Calculated properties

monoclinic ordered Bi2Mo0.5W0.5O6 (Cm) | LDA (remark: doubtful: it includes the strain energy of another functional's geometry) | excess enthalpy over a mechanical mixture of C2/m Bi2WO6 and C2/m Bi2MoO6: -0.262 meV per atom